DD-PBE0 on HSE06 geometries gives a carbon dopant on a nitrogen site (CN) in h-boron nitride (at the measured lattice, charge 0, spin 1/2, about D3h symmetry, nucleus: B with 3 N at 1.45 Å, 3.32 Å from the atom with the most spin, mean of 2 alike) an a_iso(¹¹B) of 0.30 MHz, a dipolar hyperfine coupling T of ¹¹B (A∥ = a_iso + 2T) of 0.58 MHz, a CQ(¹¹B) of 3.74 MHz and a Voronoi atomic spin population ρ of 0.004 electrons. PBEsol on HSE06 geometries gives B on C's site next to B on C's site in 4H-SiC (P63mc) (4H polytype, charge +1, spin 1/2, on the quasi-cubic site of C and the quasi-cubic site of C, about C1 symmetry, nucleus: B with 4 Si at 1.94 to 2.12 Å, part of the defect, 2.68 Å from the atom with the most spin) (remark: probably depends on the cell's size) an a_iso(¹¹B) of 6.87 MHz, a dipolar hyperfine coupling T of ¹¹B (A∥ = a_iso + 2T) of 5.39 MHz, a CQ(¹¹B) of 2.52 MHz and a Voronoi atomic spin population ρ of 0.073 electrons.